DFT results

rev-vdW-DF2 gives TiCl4 adsorbate on a bare β-Mo2N(001) slab (molecular adsorbate, areal density 0.69 nm⁻²) (remark: the surface is metastable, as it has a lower form) a d_min(Ti_ads-Mo_surf) of 2.85 Å.

rev-vdW-DF2 gives OH group replacing one Se atom in a suspended 1T-ZrSe2 monolayer (remark: a shallow level, mostly set by the cell's size; depends on the cell's size; one charge is never the lowest in HSE06 (negative U); such values missed their lab check) a donor level (+/0) above Ev of 0.32 eV, a donor level (+/0) below Ec of 0.14 eV and a (+1/0) transition level referenced to vacuum of -5.44 eV.

rev-vdW-DF2 gives Mo(CO)2/t-MoSi2(112) (Si-terminated) a d_min(Mo–Si), adsorbate Mo to surface Si of 2.49 Å, a d_min(Mo_ads-Mo_surf) of 3.28 Å, a d(Mo–C) in the adsorbate of 2.02 Å and a d(C–O) in the adsorbate of 1.16 Å.

ωB97M-V//ωB97X-D3(BJ) gives the unimolecular decomposition GeHF2Cl⁻ → Cl⁻ + GeHF2 in vacuum (remark: not checked against measurements) a dissociation energy D_0 of 1.53 eV.